Calculated properties

When lutetium replacing hafnium in hafnium oxide in Pca2₁, orthorhombic (charge 0, spin 1/2, about C1 symmetry, nucleus: O with 3 Hf at 2.12 to 2.24 Å and 1 O at 2.34 Å, with the most spin) is calculated with HSE06 (remark: a lower, rearranged state exists; the defect's images may have set the spin's place; the electron may be partly the host's own), the N_p↑ − N_p↓ in the atom's PAW sphere is 0.442 electrons.
We ran HSE06 on a pair made of cadmium replacing gallium and cadmium replacing gallium in gallium nitride (charge +1, spin 3/2, about C1 symmetry, nucleus: N with 3 Ga at 1.94 to 1.96 Å and 1 Cd at 2.23 Å, 3.6 Å from the atom with the most spin) and found that its N_p↑ − N_p↓ in the atom's PAW sphere is 0.354 electrons.
We ran HSE06 on silver replacing zirconium in monoclinic zirconia in P2₁/c, monoclinic (charge 0, spin 1/2, about C1 symmetry, nucleus: O with 3 Zr at 2.08 to 2.18 Å and 1 O at 2.36 Å, 2.36 Å from the atom with the most spin) (remark: a lower, rearranged state exists) and found that its N_p↑ − N_p↓ in the atom's PAW sphere is 0.154 electrons.
We ran HSE06 on a pair made of nitrogen replacing oxygen and calcium replacing yttrium in cubic yttrium oxide (charge +1, spin 1/2, on the Y site with 6 O at a mean 2.28 Å, about C1 symmetry, nucleus: O with 4 Y at 2.27 to 2.33 Å, 2.89 Å from the atom with the most spin) and found that its N_p↑ − N_p↓ in the atom's PAW sphere is 0.015 electrons.
When ruthenium replacing aluminum in α-alumina (charge -2, spin 1/2, about C1 symmetry, nucleus: O with 3 Al at 1.75 to 1.86 Å and 1 Ru at 2.23 Å, 2.23 Å from the atom with the most spin) is calculated with HSE06 (remark: this charge is never the stable one), the N_p↑ − N_p↓ in the atom's PAW sphere is 0.040 electrons.
We ran HSE06 on a pair made of tungsten replacing hafnium and fluorine replacing oxygen in ordered Hf₀.₅Zr₀.₅O₂ in Pc, monoclinic (polar orthorhombic phase, Hf and Zr in alternate (001) planes, charge -1, spin 1, on the O site with 2 Hf and 1 Zr at a mean 2.11 Å, about C1 symmetry, nucleus: O with 2 Zr at 2.13 to 2.25 Å, 1 W at 2.15 Å and 1 Hf at 2.21 Å, 2.15 Å from the atom with the most spin) and found that its N_p↑ − N_p↓ in the atom's PAW sphere is 0.024 electrons.